| crystal | space group | system | functional | remark | result |
|---|---|---|---|---|---|
| Ag | - | J ∥ [10-1] on (111), single crystal, Fuchs-Sondheimer-type diffuse surfaces with p = 0 | r2SCAN + a Boltzmann size-effect model | not checked against measurements | 295 K resistivity of a square nanowire, 5 nm × 5 nm cross-section 13.7 micro-ohm cm; 295 K resistivity of a square nanowire, 10 nm × 10 nm cross-section 8.11 micro-ohm cm; 295 K resistivity of a square nanowire, 20 nm × 20 nm cross-section 5.13 micro-ohm cm |
| B2 MgAu | Pm-3m | no grain boundaries, completely diffuse surface scattering, orientation average | r2SCAN + a Boltzmann size-effect model | not checked against measurements; its bulk resistivity comes from a calculation that missed its lab check | 295 K resistivity of a square nanowire, 5 nm × 5 nm cross-section 23.4 micro-ohm cm; 295 K resistivity of a square nanowire, 10 nm × 10 nm cross-section 14.5 micro-ohm cm; 295 K resistivity of a square nanowire, 20 nm × 20 nm cross-section 9.99 micro-ohm cm; 295 K resistivity of a square nanowire, 50 nm × 50 nm cross-section 7.32 micro-ohm cm |